amorphous phase of In-Ga-Zn-O with 4:2:3 cation stoichiometry, Zn atom (bonded to 4 O; 2.43 Å from the defect) at interstitial H (charge -1; as a hydroxyl; nearest metals Zn at 2.4 Å, In at 2.7 Å, In at 2.8 Å, In at 2.8 Å and Ga at 3.4 Å) | DFT-r2SCAN (remark: not checked against measurements; a learned potential made the glass; it may ionize in a larger cell; metals trap two of the electrons, and in HSE06 such forms are almost never as stable as charge +1; includes a lasting rearrangement of the glass; without the cell's charged background, about 0.2 eV higher per unit of positive charge; with the core hole its sign may differ) | initial-state zinc 1s core-electron binding energy minus its mean value in the film without defects 0.38 eV | Zn 1s binding energy shift in the initial-state approximation, relative to the same atom without the defect -0.14 eV
amorphous In-Ga-Zn oxide (In:Ga:Zn = 4:1:1), Zn atom (bonded to 5 O; 3.39 Å from the defect) at an O vacancy (charge +2; the missing O was bonded to 2 In and 1 Zn; nearest metals In at 2.3 Å, Zn at 2.4 Å, In at 2.6 Å, Zn at 2.9 Å and In at 3.1 Å) | DFT-r2SCAN (remark: not checked against measurements; a learned potential made the glass; without the cell's charged background, about 0.2 eV higher per unit of positive charge; with the core hole its sign may differ) | initial-state zinc 1s core-electron binding energy minus its mean value in the film without defects -0.36 eV | Zn 1s binding energy shift in the initial-state approximation, relative to the same atom without the defect -0.03 eV
amorphous phase of In-Ga-Zn-O with 1:2:1 cation stoichiometry, Zn atom (bonded to 3 O; to 4 O without the defect; 3.24 Å from the defect) at an O vacancy (charge +2; the missing O was bonded to 2 Ga and 1 Zn; nearest metals Ga at 1.9 Å, Zn at 2.3 Å, Ga at 2.6 Å, Zn at 3.2 Å and Zn at 3.2 Å) | DFT-r2SCAN (remark: not checked against measurements; a learned potential made the glass; without the cell's charged background, about 0.2 eV higher per unit of positive charge; with the core hole its sign may differ) | initial-state zinc 1s core-electron binding energy minus its mean value in the film without defects 0.80 eV | Zn 1s binding energy shift in the initial-state approximation, relative to the same atom without the defect 0.58 eV
amorphous Ga-Zn-O with Ga:Zn = 1:1, Zn atom (bonded to 4 O; 3.41 Å from the defect) at an O vacancy (charge 0; the missing O was bonded to 3 Ga; nearest metals Ga at 1.6 Å, Ga at 1.7 Å, Ga at 2.4 Å, Zn at 3.0 Å and Zn at 3.4 Å) | DFT-r2SCAN (remark: not checked against measurements; a learned potential made the glass; with the core hole its sign may differ) | initial-state zinc 1s core-electron binding energy minus its mean value in the film without defects 0.30 eV | Zn 1s binding energy shift in the initial-state approximation, relative to the same atom without the defect 0.27 eV
amorphous In-Zn-O with In:Zn = 1:5, Zn atom (bonded to 4 O; 3.86 Å from the defect) at an O vacancy (charge 0; the missing O was bonded to 1 In and 3 Zn; nearest metals Zn at 1.7 Å, Zn at 1.9 Å, Zn at 2.0 Å, In at 2.6 Å and Zn at 3.1 Å) | DFT-r2SCAN (remark: not checked against measurements; a learned potential made the glass; it may ionize in a larger cell; with the core hole its sign may differ) | initial-state zinc 1s core-electron binding energy minus its mean value in the film without defects -0.21 eV | Zn 1s binding energy shift in the initial-state approximation, relative to the same atom without the defect 0.04 eV
amorphous phase of In-Ga-Zn-O with 2:1:3 cation stoichiometry, Zn atom (bonded to 5 O; 3.46 Å from the defect) at an O vacancy (charge +2; the missing O was bonded to 2 In and 1 Zn; nearest metals In at 2.3 Å, In at 2.5 Å, Zn at 2.8 Å, Ga at 2.9 Å and Ga at 3.0 Å) | DFT-r2SCAN (remark: not checked against measurements; a learned potential made the glass; without the cell's charged background, about 0.2 eV higher per unit of positive charge; with the core hole its sign may differ) | initial-state zinc 1s core-electron binding energy minus its mean value in the film without defects -0.31 eV | Zn 1s binding energy shift in the initial-state approximation, relative to the same atom without the defect -0.03 eV
amorphous In-Zn-O with In:Zn = 1:3, Zn atom (bonded to 3 O; 3.94 Å from the defect) at an O vacancy holding one H (charge +1; as H on metal; the missing O was bonded to 1 In and 3 Zn; nearest metals Zn at 1.8 Å, In at 2.1 Å, Zn at 2.5 Å, Zn at 2.6 Å and Zn at 2.9 Å) | DFT-r2SCAN (remark: not checked against measurements; a learned potential made the glass; without the cell's charged background, about 0.2 eV higher per unit of positive charge; with the core hole its sign may differ) | initial-state zinc 1s core-electron binding energy minus its mean value in the film without defects 1.04 eV | Zn 1s binding energy shift in the initial-state approximation, relative to the same atom without the defect 0.12 eV
amorphous InGaZnO4 generated with a cooling rate of 3 K/ps, Zn atom (bonded to 5 O; to 4 O without the defect; 3.72 Å from the defect) at an O vacancy (charge +2; the missing O was bonded to 2 In and 1 Ga; nearest metals In at 2.0 Å, Ga at 2.1 Å, Ga at 2.5 Å, In at 2.7 Å and Ga at 3.3 Å) | DFT-r2SCAN (remark: not checked against measurements; a learned potential made the glass; without the cell's charged background, about 0.2 eV higher per unit of positive charge; with the core hole its sign may differ) | initial-state zinc 1s core-electron binding energy minus its mean value in the film without defects 0.20 eV | Zn 1s binding energy shift in the initial-state approximation, relative to the same atom without the defect 0.25 eV
amorphous phase of In-Ga-Zn-O with 2:3:1 cation stoichiometry, Zn atom (bonded to 5 O; 3.86 Å from the defect) at an O vacancy with one H 3.9 Å away (charge -1; as H on metal; the missing O was bonded to 1 In, 2 Ga and 1 Zn; the metals nearest to the vacant site are Zn at 1.5 Å, Ga at 1.8 Å, Ga at 2.1 Å, Zn at 2.6 Å and In at 3.6 Å) | DFT-r2SCAN (remark: not checked against measurements; a learned potential made the glass; metals trap two of the electrons, and in HSE06 such forms are almost never as stable as charge +1; without the cell's charged background, about 0.2 eV higher per unit of positive charge; with the core hole its sign may differ) | initial-state zinc 1s core-electron binding energy minus its mean value in the film without defects 0.02 eV | Zn 1s binding energy shift in the initial-state approximation, relative to the same atom without the defect 0.10 eV
amorphous Ga-Zn-O with Ga:Zn = 1:5, Zn atom (bonded to 3 O; 2.42 Å from the defect) at interstitial H (charge -1; as a hydroxyl; nearest metals Zn at 2.3 Å, Zn at 2.3 Å, Zn at 2.4 Å, Zn at 2.4 Å and Zn at 2.5 Å) | DFT-r2SCAN (remark: not checked against measurements; a learned potential made the glass; it may ionize in a larger cell; metals trap two of the electrons, and in HSE06 such forms are almost never as stable as charge +1; includes a lasting rearrangement of the glass; without the cell's charged background, about 0.2 eV higher per unit of positive charge; with the core hole its sign may differ) | initial-state zinc 1s core-electron binding energy minus its mean value in the film without defects 0.60 eV | Zn 1s binding energy shift in the initial-state approximation, relative to the same atom without the defect -0.46 eV
amorphous In-Ga-Zn oxide (In:Ga:Zn = 5:1:6), Zn atom (bonded to 5 O; 3.20 Å from the defect) at an O vacancy with one H 2.7 Å away (charge -1; as H on metal; the missing O was bonded to 2 In and 2 Zn; the metals nearest to the vacant site are In at 1.7 Å, Zn at 1.9 Å, In at 2.0 Å, Zn at 2.7 Å and Ga at 3.6 Å) | DFT-r2SCAN (remark: not checked against measurements; a learned potential made the glass; it may ionize in a larger cell; metals trap two of the electrons, and in HSE06 such forms are almost never as stable as charge +1; without the cell's charged background, about 0.2 eV higher per unit of positive charge; with the core hole its sign may differ) | initial-state zinc 1s core-electron binding energy minus its mean value in the film without defects 0.12 eV | Zn 1s binding energy shift in the initial-state approximation, relative to the same atom without the defect 0.00 eV
amorphous Ga-Zn-O with Ga:Zn = 1:2, Zn atom (bonded to 4 O; 3.81 Å from the defect) at an O vacancy (charge +2; the missing O was bonded to 1 Ga and 2 Zn; nearest metals Zn at 1.7 Å, Ga at 2.6 Å, Zn at 3.1 Å, Zn at 3.2 Å and Ga at 3.3 Å) | DFT-r2SCAN (remark: not checked against measurements; a learned potential made the glass; without the cell's charged background, about 0.2 eV higher per unit of positive charge; with the core hole its sign may differ) | initial-state zinc 1s core-electron binding energy minus its mean value in the film without defects -0.37 eV | Zn 1s binding energy shift in the initial-state approximation, relative to the same atom without the defect -0.16 eV